| compound | space group | case | theory | remark | result |
|---|---|---|---|---|---|
| amorphous Ta2O5 | - | reaction Ta-O + CH3OH → Ta-OCH3 + H-O of one molecule with one Ta-O bond, at one 2.11 Å bond picked as typical, with the attacked Ta bonded to 6 O, and the leaving O to 3 Ta at angles of 104° and 127° to the bond | transition-state theory on r2SCAN+rVV10 | not checked against measurements; a learned potential made the glass; other bonds change too; the search is unsure in glasses with a metal; the attacked bond doesn't fully break; no tunnelling or back reaction | log10 of the rate constant in s⁻¹ (once the molecule is beside the bond, 400 °C) 8.6; log10 of the rate constant in s⁻¹ (once the molecule is beside the bond, 900 °C) 10.6 |
| intermetallic ScAl | Pm-3m | Sn diffusion via vacancies, starting from Sn on Sc's site and a vacancy of Sc, whose lowest pair has Sn moved to Al's site | r²SCAN | not checked against measurements; the whole cell distorts, so it may depend on the cell's size; an upper bound; activation energies built on it missed their lab check | migration barrier (in all three dimensions) 1.55 eV; top of the highest hop in which the guest moves (above the lowest guest-vacancy pair) 1.47 eV |
| non-crystalline In–Ga–Zn oxide with [In]:[Ga]:[Zn] = 1:3:6 | - | Zn atom (neighbours O at 1.95, 1.98 and 2.08 Å; H at 1.76 Å; nearest metal Zn at 2.82 Å; 1.76 Å from the defect) at an O vacancy holding one H (charge 0; as H on metal; the missing O was bonded to 1 Ga and 3 Zn; nearest metals Zn at 1.8 Å, Zn at 2.0 Å, Ga at 2.2 Å, Zn at 2.5 Å and Zn at 3.2 Å) | r²SCAN | not checked against measurements; a learned potential made the glass; the isotropic part lacks core polarization; this form is never the stable one in HSE06 | isotropic ⁶⁷Zn hyperfine coupling 20.9 MHz; principal ⁶⁷Zn hyperfine value (smallest in size) 18.9 MHz; principal ⁶⁷Zn hyperfine value (middle in size) 19.5 MHz; principal ⁶⁷Zn hyperfine value (largest in size) 24.4 MHz |
| gas-phase oxidative addition Ru(PhEt) + Cl2 → Ru(PhEt)Cl2 | - | PhEt: ethylbenzene | PW6B95-D3(BJ)//ωB97X-D3(BJ) (ωB97X-V for some structures) | the same calculation in ωB97M-V missed its lab check on transition metals' reaction enthalpies | reaction enthalpy at 298 K -503.8 kJ/mol |
| hexagonal lanthana | - | Si incorporated on the La sublattice paired with Sr incorporated on the La sublattice, charge +1, spin 1/2, about C1 symmetry, nucleus: La with 7 O at 2.33 to 2.69 Å, 2.61 Å from the atom with the most spin | r2SCAN on HSE06 geometries | a lower, rearranged state exists; the isotropic part lacks core polarization | isotropic ¹³⁹La hyperfine coupling a 15.4 MHz; axial ¹³⁹La hyperfine coupling b (A∥ = a + 2b) 32.3 MHz |
| O(ads) on Mo(321) with an existing C6H6 coverage of 1.2 nm⁻² | - | 1.67 nm² cell | RPBE//rev-vdW-DF2 | the same calculation in rev-vdW-DF2 missed its lab check on clean surfaces | formation energy (against H2O(g) and H2(g)) -1.67 eV |
| a-In-Zn-O (cation ratio In:Zn = 2:1) | - | O atom (bonded to 4 In at 2.08 to 2.31 Å), defect-free, quenched sample 4 | LAK on r2SCAN geometries | such values missed their lab check; a learned potential made the glass | quadrupole coupling C_Q of ¹⁷O -2.38 MHz |
| SiH2I2* → SiHI2* + H* on Si-terminated C54-TiSi2(111) (8.8 preadsorbed Si/nm²) | - | 1.36 nm² cell | harmonic transition-state theory on RPBE//rev-vdW-DF2 | the reactant is unbound in this method, so this means little | log10 of the forward rate constant in s⁻¹ (200 °C) 3.1; log10 of the forward rate constant in s⁻¹ (300 °C) 4.8; log10 of the forward rate constant in s⁻¹ (400 °C) 6.0 |
| o-hafnia | Pca21 | Si incorporated on the Hf sublattice paired with Zr incorporated on the Hf sublattice, charge -1, spin 1/2, about C1 symmetry, nucleus: O with 1 Si at 1.69 Å, 1 Hf at 2.08 Å and 1 Zr at 2.26 Å, 1.69 Å from the atom with the most spin | PBEsol on HSE06 geometries | the electron may be partly the host's own | isotropic ¹⁷O hyperfine coupling a -33.2 MHz; axial ¹⁷O hyperfine coupling b (A∥ = a + 2b) -5.79 MHz; quadrupole coupling eQVzz/h of ¹⁷O -3.28 MHz; net spin on the atom (in its Voronoi cell) 0.038 electrons |
| θ-TaN(0001), with a full layer of NH in the places of the next N | - | adsorbed product of the step N-TaCl4* + H → N-TaCl3* + HCl (earlier: TaCl5 binds at N-H and loses Cl as HCl), coverage 1.12 per nm² | r2SCAN on r2SCAN+rVV10 geometries | an idealized termination; the program warned about the relaxation's electronic state; the product may have lower forms | work function with the adsorbate 5.70 eV |
| bare Co(0001) | - | ordered monolayer of the thiol C11H25NS (R-SH → RS* + ½ H2, R = 11-aminoundecyl), 5.44 molecules per nm², 2 per cell | optB88-vdW on rev-vdW-DF2 geometries | not checked against measurements; uncertain by about 0.2 μB | change in the ferromagnetic slab's spin moment on coating -0.4 μB per molecule |
| Rh(111) clean surface | - | reaction RuO4 → RuO3* + O* (dissociative adsorption), 0.99 nm² cell | RPBE//r2SCAN+rVV10 | not checked against measurements; its electronic state is in doubt; r2SCAN+rVV10's magnetism here may be an artefact | adsorption energy before reaction (negative if bound) -1.64 eV; reaction energy (from the separated reactants to the product) -1.79 eV; reaction energy (from the separated reactants to the product, at the best site found) -2.20 eV |
| the gas-phase silylation Pt(CH3)2(cod) + Si2Cl6 → Pt(SiCl3)(CH3)(cod) + SiCl3CH3 | - | cod: 1,5-cyclooctadiene | ωB97X-D3(BJ) | - | Pt-C distance (reacting bond in the first reactant) 2.06 Å; Pt-C Mayer bond order (reacting bond in the first reactant) 0.93; Hirshfeld charge on the Pt in the first reactant 0.36 e; Si-Si distance (reacting bond in the second reactant) 2.31 Å; Si-Si Mayer bond order (reacting bond in the second reactant) 0.90; Hirshfeld charge on the Si at the reaction site in the second reactant 0.24 e |
| Ge(100)(2×1)-H (one H atop each dimer atom) with 0.8 Cl per nm² substituted for H | - | reaction H(surface) + 1/2 Cl2(g) → Cl(surface) + 1/2 H2(g), 1.28 nm² cell | HSE06//r2SCAN+rVV10 | r2SCAN+rVV10 missed its lab check on metals | mean reaction energy (from zero up to this coverage) -1.50 eV |
| the reaction Al(hfac)I2* → Al(hfac)I* + I* on Al/Cu-terminated θ-CuAl2(101) | - | hfac: hexafluoroacetylacetonate | rev-vdW-DF2 | this method puts whole depositions too far uphill | reaction energy (each species adsorbed separately) -0.72 eV |
| O-vacancy defect close to the Al2O3 (amorphous)/ZnO(11-20) heterointerface | - | 0.5 Å into the ZnO from interface 1, at a site bonded to 1 Al + 3 Zn | TASK | one site in one model; a metastable level in HSE06; the same calculation in HSE06 missed its lab check | transition level above valence band of ZnO (+2/+1) 1.45 eV; transition level above valence band of ZnO (+1/0) 0.94 eV |
| Zn/Sn co-doped rocksalt AlN with 8.33% Zn and 8.33% Sn on the cation sites | - | stress-free, one quasi-random Al40Zn4Sn4N48 cell | r2SCAN+rVV10 | not checked against measurements | lattice constant a 4.116 Å |
| tantalum disilicide | P6222 | freestanding [2-1-10]-oriented nanowire, 0.83 nm in diameter,, 18 atoms per repeat, as Ta6Si12 | r²SCAN | - | share of the bulk's bonds lost in the ideal cut (bonds of up to 3.13 Å) 33 %; share of undercoordinated atoms in the ideal cut 78 % |
| a-In-Ga-O (cation ratio In:Ga = 3:1) | - | O atom (bonded to 2 In and 1 Ga; 3.41 Å from the defect) at two interstitial H from a split H2 (charge 0; as one H on metal and a hydroxyl; the metals nearest to either H are In at 1.9 Å, In at 2.4 Å, Ga at 2.4 Å, In at 2.5 Å and In at 2.9 Å) | r²SCAN | not checked against measurements; a learned potential made the glass; with the core hole its sign may differ | initial-state O 1s binding-energy shift (relative to its element's mean in the defect-free film) -0.49 eV; initial-state O 1s binding-energy shift (relative to the same atom without the defect) -0.06 eV |
| initially bare NbN(100) after substitution of 5.2 N/nm² by O | - | removal of one surface atom as NbO2(g), 0.78 nm² cell | r2SCAN+rVV10 | not checked against measurements; an upper bound; the slab may be too thin | removal energy (at the easiest site found, with any ligands taken from the surface) 7.46 eV |
| non-crystalline In–Ga–Zn oxide with [In]:[Ga]:[Zn] = 2:3:1 | - | O atom (bonded to 1 In, 1 Ga and 1 Zn; 3.25 Å from the defect) at an O vacancy with one H 2.6 Å away (charge -1; as H on metal; the missing O was bonded to 3 In; the metals nearest to the vacant site are In at 1.5 Å, In at 2.0 Å, In at 2.3 Å, Ga at 3.1 Å and Zn at 3.2 Å) | HSE06 on r2SCAN geometries | such values missed their lab check; a learned potential made the glass; metals trap two of the electrons, and in HSE06 such forms are almost never as stable as charge +1 | quadrupole coupling C_Q of ¹⁷O 5.84 MHz |
| C2H2 adsorbed on Al/Cu-terminated η2-CuAl(001) (axes b < c < a) | - | - | rev-vdW-DF2 | - | shortest bond from adsorbate C to surface Al 2.00 Å; C-H bond length within the adsorbate 1.10 Å; C-C bond length within the adsorbate 1.35 Å |
| carbon | Fd-3m | substitutional In, charge 0, spin 1/2, about C3v symmetry, nucleus: C with 4 C at 1.52 to 1.54 Å, 3.66 Å from the atom with the most spin, mean of 3 alike | r2SCAN on HSE06 geometries | - | net spin on the atom (in its Voronoi cell) 0.011 electrons |
| interstitial O atom in the vicinity of the a-HfO2/a-InGa3Zn2O8 interface | - | 2.5 Å into the amorphous HfO2 from interface 1, bonded to 2 Hf + 1 O at charge +2, bonded to 3 Hf + 1 Zn at charge -2 | HSE | one site in one model; the defect moves or rebonds away from this site; its depth differs with its charge; this method missed its lab check | effective correlation energy U (charge +1) -0.37 eV |
| bare Ru(0001) surface | - | band of the C-H stretch of CH3 bonded to N (the 6th highest in wavenumber of 7 such; 4 modes per cell) at the reacting site after the step Ta(NMe2)5 → Ta(NMe2)4* + NMe2*, 1.0 nm² cell | rev-vdW-DF2 | the product may have lower forms | mean length of the stretching bonds 1.121 Å |
| monoclinic gallium(III) oxide | - | Ge incorporated on the Ga sublattice paired with Ti incorporated on the Ga sublattice, charge +1, spin 1/2, on the Ga site with 4 O at a mean 1.84 Å and the Ga site with 6 O at a mean 2.00 Å, about C1 symmetry, nucleus: Ga with 6 O at 1.93 to 2.07 Å, 3.05 Å from the atom with the most spin | r2SCAN on HSE06 geometries | - | quadrupole coupling eQVzz/h of ⁶⁹Ga 7.07 MHz; net spin on the atom (in its Voronoi cell) 0.010 electrons |
| low-cristobalite SiO2(101) (single-silanol coverage: 4.9 nm⁻²) | - | band of the Si-O stretch of OH bonded to Hf and Si (one mode per cell) at the reacting site after the step Hf-O-H* + GaMe3 → Hf-O-GaMe2* + CH4 (earlier: HfCl4 binds at O-H and loses Cl as HCl, then H2O replaces the grafted group's Cl with OH, releasing HCl (three times)), 1.6 nm² cell | GGA-PBEsol | the product may have lower forms | mean length of the stretching bonds 1.679 Å |
| zincblende gallium(III) phosphide | F-43m | Te incorporated on the P sublattice paired with a vacant P site, charge 0, atom: P with 4 Ga at 2.34 to 2.36 Å, 3.9 Å from the defect | PBEsol ΔSCF on r2SCAN geometries | such values missed their lab check, which had only other elements; one k-point can split like atoms by about 0.3 eV | core-level P 2p binding-energy shift (relative to the perfect crystal) -0.18 eV |
| polar Pca2₁ phase of ZrO2 with 3.12 cat.% Y and H on 1.56% of anion sites | - | stress-free, one quasi-random Zr31YO63H cell | r2SCAN+rVV10 | not checked against measurements | Hill bulk modulus 209 GPa; Hill shear modulus 107 GPa |
| reaction RhCl* → Rh* + Cl* on Si-terminated MnP-type RhSi(011) (axes b < a < c) precovered with 7.6 Cl per nm² | - | 1.58 nm² cell | harmonic transition-state theory on r2SCAN+rVV10//rev-vdW-DF2 | the same calculation in rev-vdW-DF2 missed its lab check on clean surfaces' barriers; the surface itself rearranges; the layer rearranges into a higher form than its reference, and a lower one may exist; the barrier may be too high, as the path starts above the reactants' lowest state; no saddle, and the path may rise further; may be too fast, as any rise to the separated fragments isn't counted | log10 of the forward rate constant in s⁻¹ (200 °C) -17.4; log10 of the forward rate constant in s⁻¹ (300 °C) -12.2; log10 of the forward rate constant in s⁻¹ (400 °C) -8.5 |
| a single Na adatom on bare InAs(110) | - | - | HSE06+D3(BJ)//r2SCAN+rVV10 | the same calculation in r2SCAN+rVV10 missed its lab check on metal adatoms | adsorption energy from the free atom (negative if bound) -1.682 eV |
| N-containing O vacancy near the interface of Al2O3 on an As-terminated In0.5Ga0.5As(001) surface | - | 1.0 Å into the amorphous Al2O3 from interface 1, the upper As-terminated (001) face of In0.5Ga0.5As against Al2O3 | TASK | one site in one model; one charge is only metastable; the same calculation in HSE06 missed its lab check | transition level above valence band of In0.5Ga0.5As (+1/0) -0.17 eV; transition level above valence band of In0.5Ga0.5As (+1/-1) -0.29 eV; transition level above valence band of In0.5Ga0.5As (0/-1) -0.41 eV |